First-principles data

- ordered Hf$_{0.5}$Zr$_{0.5}$O$_2$ (Pc), C$_\text{O}$–W$_\text{Hf}$ center, polar orthorhombic phase, Hf and Zr in alternate (001) planes, charge +1, spin 1/2, on the O site with 2 Hf and 1 Zr at a mean 2.11 Å, about C1 symmetry, nucleus: Zr with 6 O at 2.03 to 2.26 Å and 1 C at 2.36 Å, 2.36 Å from the atom with the most spin: r2SCAN on HSE06 geometries (remark: hardly checked against measurements for such a metal; this charge is never the stable one; the isotropic part lacks core polarization; in a test radical the isotropic part was over 25% off the all-electron value) axial ⁹¹Zr hyperfine coupling b (A∥ = a + 2b) -0.50 MHz